Computed values

[r2SCAN] monoclinic Pd3Se2S4 in C2/c: ρ_calc = 4.94 g/cm³, energy relative to competing phases = 23 meV per atom, E_coh = 3.56 eV atom⁻¹
[r2SCAN+rVV10] trigonal NaMg2PBr2 in P-3m1: atomic volume = 25.1 Å^3/atom